Calculated properties

CsRbKIrBr₆ (F4̄3m, cubic); DFT-PBEsol (remark: doubtful: the cell and its end members may not have kept one structure); mixing energy relative to Cs₂KIrBr₆ and Rb₂KIrBr₆ in the Fm3̄m structure 0.200 meV atom⁻¹